{"formula": "Cp2Ru on the clean NiO(100) surface", "case": "undissociated, 0.73 molecules/nm²", "xc": "r2SCAN+rVV10", "remark": "no Hubbard U", "shortest bond from adsorbate C to surface Ni [Å]": 2.66}